Simulation summary

Formula	Space group	System	Functional	Calculated bandgap [eV]
rhombohedral CoNi3GeSi3	R3, No. 146	+3% biaxial strain in the (0001) plane	HSE	0.00